ordered In0.5Al0.5Sb (space group P3m1, trigonal), neutral Al antisite on the Sb site (site 6 of 6), supercell size: 36 atoms, reference: pure elements by PBE (remark: doubtful: it includes the strain energy of another functional's geometry) -> formation energy E_f 1.90 eV
fluorite-type CoSi2, neutral Si antisite on the Co site, 24-atom simulation cell, Si-rich chemical potentials by PET-MAD-S 1.6 (machine-learned potential) -> formation energy E_f 1.38 eV
ordered Mg0.2Zn0.8O (space group R3m, rhombohedral), neutral missing Zn atom (site 4 of 4), supercell size: 30 atoms, reference: pure elements by MACE-MPA-0+D3(BJ) (machine-learned potential) -> formation energy E_f 5.12 eV
ordered SiAs0.5P0.5, neutral As antisite on the P site (site 1 of 3) in a sheet, supercell size: 36 atoms, reference: pure elements by PBE -> formation energy E_f 0.16 eV
Li2IrReO6 (space group R-3, rhombohedral), neutral missing Li atom, supercell size: 40 atoms, reference: pure elements by SevenNet-0 (machine-learned potential) -> formation energy E_f 2.71 eV
GeSi2N4 (space group I-42d), neutral Si vacancy, 28-atom cell, from the pure elements by PBE -> formation energy E_f 10.21 eV
alpha-GeTe, neutral missing Ge atom, 32-atom simulation cell, Te-rich chemical potentials by PBEsol -> formation energy E_f 0.53 eV
GeTi2VO8 (space group Cmm2, orthorhombic), neutral Ge antisite on the Ti site (site 2 of 2), supercell size: 24 atoms, reference: pure elements by PBEsol (remark: doubtful: it includes the strain energy of another functional's geometry) -> formation energy E_f 3.82 eV
MoSi2-type OsAl2, neutral missing Os atom, -1.6% biaxial (001) strain, 27-atom supercell, Os-rich conditions by PBE -> formation energy E_f 2.54 eV
W2S3Te (space group Imm2), neutral S-on-W antisite (site 3 of 3), 24-atom cell, from the pure elements by PET-OMAD-S (machine-learned potential) (remark: doubtful: it includes the strain energy of another functional's geometry) -> formation energy E_f 5.01 eV
Ti3N2O3 (space group Cmcm), neutral Li interstitial, 48-atom cell, from the pure elements by PBEsol -> formation energy E_f -1.54 eV
SiC (space group P63/mmc), neutral Si vacancy, 36-atom cell, Si-rich by revPBE (remark: doubtful: it includes the strain energy of another functional's geometry) -> formation energy E_f 1.88 eV